aniline adsorbed on diamond(100)-(2×1), with one H on each dimer atom (coverage 0.99 per nm², intact) was studied in HSE06-D3//r2SCAN+rVV10 (remark: not checked against measurements), where its adsorption energy (negative if bound) equals -0.52 eV.

A chromium dopant on a scandium site in cubic scandium trialuminide (Pm-3m) was studied in RPBE (remark: not checked against measurements), where its formation energy relative to that of Cr's most stable site (extreme Al-rich limit, where a native defect costs no energy) equals 0.00 eV, its formation energy relative to that of Cr's most stable site (extreme Sc-rich limit, where a native defect costs no energy) equals 1.78 eV and its formation energy relative to that of Cr's most stable site (chemical potentials midway between their two extremes) equals 0.30 eV.

an N dangling bond (backed by two Al and one Ga) near the interface of Si3N4 on the polar faces of Al0.25Ga0.75N (0.8 Å into the Al0.25Ga0.75N from interface 2, the N face, (000-1), of Al0.25Ga0.75N against Si3N4, total charge 0, reaction: N• + H2 → N-H + H) was studied in HISS (remark: one path at one site in one model; the released atom ends up bonded, not free; not checked against measurements), where its energy of the transition state relative to the neutral dangling bond alone and H2 in the gas equals 0.43 eV and its reaction energy from separated reactants to separated products equals -0.34 eV.

CH2NH on tetragonal WSi2(112) with Si termination was studied in rev-vdW-DF2 (remark: this method missed its lab check), where its adsorption energy (negative if bound) equals -1.84 eV and its formation energy (against CH4(g), NH3(g) and H2(g)) equals 0.57 eV.

Bis(cyclopentadienyl)dihydridomolybdenum adsorbed on a full inhibitor layer of (dimethylamino)trimethylsilane (bound by SiMe3(NMe2) → SiC5H14N* + ½ H2; 2.0 per nm²), less one molecule per cell, on bare tungsten(110) (1.48 nm² cell) was studied in transition-state theory on rev-vdW-DF2//r2SCAN+rVV10 (remark: not checked against measurements; with estimated vibrations), where its Arrhenius activation energy of molecular desorption (250 °C) equals 4.05 eV, its log10 of the rate constant of molecular desorption in s⁻¹ (150 °C) equals -30.4, its log10 of the rate constant of molecular desorption in s⁻¹ (250 °C) equals -21.1 and its log10 of the rate constant of molecular desorption in s⁻¹ (350 °C) equals -14.9.

the reaction Rh(acac)(cod)(g) + 41/6 Zn(C2H5)2(g) → Rh(s) + 41/6 Zn(g) + CH2CO(g) + 56/3 C2H4(g) + CO(g) + 16/3 H2(g) (acac: acetylacetonate, cod: 1,5-cyclooctadiene) was studied in ωB97M-V with measured sublimation enthalpies (remark: this method missed its lab check), where its reaction enthalpy at 298 K equals 17.42 eV.

Within harmonic transition-state theory on rev-vdW-DF2, CHCCHC(C)CHC(a) → CCHC(C)CHC(a) + CH(a) on the ruthenium (10-11) surface (remark: this method missed its lab check on barriers) is found to have a log10 of the forward rate constant in s⁻¹ (200 °C) of 6.3, a log10 of the forward rate constant in s⁻¹ (300 °C) of 7.5, a log10 of the forward rate constant in s⁻¹ (400 °C) of 8.3 and a log10 of the backward rate constant in s⁻¹ (300 °C, per site at unit coverages) of -1.5.

the gas-phase dissociation GaH2(OiPr) → GaH2 + OiPr was studied in PBE0-D3(BJ)//ωB97X-D3(BJ) (remark: not checked against measurements), where its bond dissociation energy at 0 K equals 3.88 eV.

Within r2SCAN+rVV10, a cluster of 5 W atoms on a 1L h-BN sheet (lowest heaped or upright form) is found to have a shortest W-W distance within the cluster of 2.27 Å, a shortest distance to a surface N atom of 2.31 Å, a net Bader charge on the cluster of 0.46 e, a net Hirshfeld spin moment on the cluster of 1.9 μB and an adhesion energy against the free cluster frozen in this shape (positive if bound) of 1.83 eV.

Within harmonic transition-state theory on rev-vdW-DF2, SiH3(ads) → SiH2(ads) + H(ads) on the Mo(321) surface (remark: this method missed its lab check on barriers) is found to have a log10 of the forward rate constant in s⁻¹ (200 °C) of 12.8, a log10 of the forward rate constant in s⁻¹ (300 °C) of 12.9, a log10 of the forward rate constant in s⁻¹ (400 °C) of 13.0 and a log10 of the backward rate constant in s⁻¹ (300 °C, per site at unit coverages) of 8.3.

Within r2SCAN meta-GGA, an O atom (bonded to 1 In, 1 Ga and 2 Zn at 1.87 to 2.38 Å) in InGaZnO4 with an amorphous structure (defect-free, quenched sample 7) (remark: such values missed their lab check; a learned potential made the glass) is found to have a quadrupole coupling C_Q of ¹⁷O of 4.09 MHz and a field-gradient asymmetry η of 0.12.

Within LC-ωPBE-D3(BJ)/SMD//B3LYP-D4 with no outer waters, the ligand substitution reaction [Fe(NH3)5(H2O)]³⁺ + NH3 → [Fe(NH3)6]³⁺ + H2O in water (remark: the same calculation in ωB97M-V/SMD missed its lab check; the method's mean absolute error on like measurements is 8.8 log units) is found to have a log10 of the binding constant at 25 °C of 7.5.